Calculated properties

Formula, Space group, Case, lab value, Theory, Remark, Result
InAlN₂, "P3m1, no. 156", -, "Al0.5In0.5N (alloy, wurtzite, P63mc): optical gap = 2.56 eV (film, sputtered on sapphire, degenerate n-type 10^20-10^21 cm-3, Burstein-Moss shifted)", HSE06@PBE, -, computed E_gap 2.0 eV
VPt2Si3, Pmc21, -, -, LAK, doubtful: it includes the strain energy of another functional's geometry, E_f -0.5 eV atom⁻¹
Pt₂Ge, "P6₃/mmc, no. 194", at 4.5 GPa, -, DFT (PBEsol), -, volume 15 Å3/atom
KMnS₂, "C2/c, no. 15", -0.8% strain applied along the [100] axis, -, DFT (PBE), -, a-axis length 7.060 angstrom; unit-cell parameter b 11.53 angstrom; c 5.244 angstrom; mass per unit volume 2.650 g/cm³; nearest-neighbor distance averaged over all atoms 2.471 angstrom; shortest K–neighbor distance in the first coordination shell 3.339 angstrom
Na2TaNbO6, P4/mmm, +2.4% uniaxial strain along [110], -, DFT (LDA), -, a-axis length 3.937 angstrom; c 7.818 angstrom; mass per unit volume 5.703 g/cm³; nearest-neighbor distance averaged over all atoms 2.115 angstrom; shortest O–neighbor distance in the first coordination shell 1.953 angstrom; d_max from O to its first coordination shell 1.968 angstrom
In2GaAl3N6, Cm, -3.6% biaxial strain in the (001) plane, -, DFT (PBE), -, "computed direct gap Eg,dir 1.585 eV"
InGaSb₂, "P3m1, no. 156", -, -, r²SCAN+D4, -, softest optical mode frequency at q = 0 (negative if unstable) 35.61 cm⁻¹
Cs2Ga2SO3, R-3m, -, -, DFT (PBE), -, volume 23 Å3/atom